First-principles data

When a vacancy–tin defect pair (V_Ga–Sn_Ga) in InGaZnO4 [P2/m] (an ordered alloy) is calculated with DFT-HSE06 (remark: the host may rearrange around v_Ga(0); v_Ga can rearrange into a lower defect), the E_bind (isolated defects minus complex) for E_F at midgap is 0.97 eV and the E_bind (isolated defects minus complex) for neutral defects is 1.84 eV.
When a magnesium-site vacancy in Rb2Mg5As4 [Cmcm] (site 4c at 0 0.01 0.25) is calculated with r2SCAN+rVV10 with HSE06 band edges, the trap level E_t − E_v (−2/−1) is 1.15 eV and the trap depth E_c − E_t (−2/−1) is 0.96 eV.
When a native sulfur interstitial in Mg3HgS4 [P-43m] is calculated with DFT-HSE06, the trap level E_t − E_v (0/+2) is 0.83 eV and the trap depth E_c − E_t (0/+2) is 2.15 eV.
We ran r2SCAN+rVV10 on a small electron polaron in LaSe2 [P21/c] (remark: no self-trapped carrier was found) and found that its E_ST is 0.00 eV.
When H_i diffusion in rutile TiO2 (q=+1) is calculated with RPA+ on r2SCAN's orbitals (remark: The test that the top is a first-order saddle didn't settle; this method missed its lab check), the E_mig for diffusion along [0 0 1] is 0.78 eV.
We ran r2SCAN with HSE06 band edges on a zinc-site vacancy in Zn2Si2As3P [C2] (remark: further charges may be stable) and found that its trap level E_t − E_v (−1/0) is 0.12 eV, its trap depth E_c − E_t (−1/0) is 1.67 eV, its trap level E_t − E_v (−2/−1) is 0.43 eV and its trap depth E_c − E_t (−2/−1) is 1.36 eV.
When Al on Be's site in Be2TeS [I-42d] (in the growth that favours it most) is calculated with r2SCAN with HSE06 band edges, the defect formation energy ΔH_D,q (q = +1, E_F = E_V) is -0.98 eV, the defect formation energy ΔH_D,q (q = 0, E_F = E_V) is 1.86 eV and the defect formation energy ΔH_D,q (q = -1, E_F = E_V) is 4.78 eV.
We ran DFT-HSE06 on N on O's site in monoclinic RbTaO3 [C2/m] (site 4i at 0.12 0 0.45) (remark: further charges may be stable) and found that its trap level E_t − E_v (+2/+3) is 1.81 eV, its trap depth E_c − E_t (+2/+3) is 3.32 eV, its trap level E_t − E_v (+1/+2) is 1.86 eV, its trap depth E_c − E_t (+1/+2) is 3.27 eV, its trap level E_t − E_v (−1/+1) is 1.98 eV and its trap depth E_c − E_t (−1/+1) is 3.15 eV.
We ran DFT-r2SCAN on the (101) surface of LaNiRuSi2 [I-4m2] (ending in Ni over Si and, on the other side, ending in La over Ru) and found that its average surface energy is 1.72 J m-2 and its isotropic part of the mean tensile surface stress is 1.4 N/m.
We ran r2SCAN with HSE06 band edges on a bismuth-site vacancy in Bi7Ta3O18 [P1] (site 1a at 0.9 0.7 0.41, in the growth that favours it most) and found that its formation energy with the Fermi level at midgap is 0.92 eV.
We ran DFT-r2SCAN on La2Rh3Ir (01-12) [R-3m] (outermost layer RhIr, subsurface La) and found that its work function φ is 3.97 eV.
We ran r2SCAN+rVV10 with HSE06 band edges on Te vacancy in tetradymite-type Sb2Te2Se [R-3m] (in the growth that favours it most) (remark: further charges may be stable) and found that its formation energy with the Fermi level at midgap is 1.34 eV.
We ran r2SCAN+rVV10 with HSE06 band edges on a native thallium interstitial in Tl2SiS3 [P-1] (in the growth that favours it most) and found that its formation energy with the Fermi level at midgap is 0.89 eV.
We ran r2SCAN with HSE06 band edges on a chlorine-for-oxygen substitution in Sn2O(SO4) [P-421c] (site 8e at 0.15 0.32 0.44, in the growth that favours it most) and found that its formation energy with the Fermi level at midgap is 0.79 eV.
When a tellurium-on-mercury antisite defect in MgHgTe2 [I-42d] (in the growth that favours it most) is calculated with r2SCAN+rVV10 with HSE06 band edges (remark: further charges may be stable), the formation energy with the Fermi level at midgap is 1.53 eV.
When V3O5F [Pmn21] is calculated with r2SCAN+U, the magnetic moment is 0.44 μB/atom.
When CsBrF (110) [I4/mmm] (outermost layer CsBrF, subsurface CsBrF, from the bulk band edges) is calculated with r2SCAN+rVV10, the electron affinity (EA) is 3.11 eV.
We ran DFT-r2SCAN on the (100) surface of arsenopyrite-type RhP2 [P21/c] (ending in P over Rh, from the bulk band edges) and found that its IP is 5.28 eV.
When a random solid solution of Pd1−xAlx (x = 0.746) [Fm-3m] is calculated with DFT-r2SCAN, the mean nearest-neighbour Pd–Pd distance is 2.92 Å, the average Pd–Al bond length is 2.72 Å and the mean nearest-neighbour Al–Al distance is 2.81 Å.
We ran DFT-r2SCAN on 2H Cu3Al martensite (010) (outermost layer a half-occupied layer of CuAl, subsurface 2 Cu) and found that its work function φ is 4.55 eV.
When a neutral aluminum-site vacancy in L21 Cu2ZrAl (Al-rich) is calculated with DFT-r2SCAN (remark: ends as Cu on Al's site beside a vacancy of Cu), the defect formation energy is 1.30 eV.
We ran DFT-HSE06 on an oxygen-site vacancy in Ca2HfZrO6 [P21/c] (site 4e at 0.35 0.04 0.25) (remark: further charges may be stable) and found that its trap level E_t − E_v (+1/+2) is 3.63 eV, its trap depth E_c − E_t (+1/+2) is 2.22 eV, its trap level E_t − E_v (0/+1) is 4.51 eV and its trap depth E_c − E_t (0/+1) is 1.34 eV.
When a fluorine-for-tellurium substitution in CaAgSbTe3 [P21/m] (site 2e at 0.58 0.25 0.34, in the growth that favours it most) is calculated with r2SCAN+rVV10 with HSE06 band edges, the formation energy with the Fermi level at midgap is 1.57 eV.
When a silicon-site vacancy in CaGeSiO5 [C2/c] is calculated with r2SCAN with HSE06 band edges, the zero-phonon line for hole capture in charge state -3 is 3.08 eV, the lattice relaxation energy for hole capture by the -3 charge state is 1.64 eV, the average phonon energy ⟨ħω⟩ for hole trapping at a defect of charge -3 is 25 meV, the HR factor S, lower limit (h⁺ capture, charge state -3) is 64.8, the classical barrier height E_b for nonradiative h⁺ capture at q = -3 is 0.32 eV and the PL band maximum ħω_max for radiative capture of a VBM hole in charge state -3 is 1.44 eV.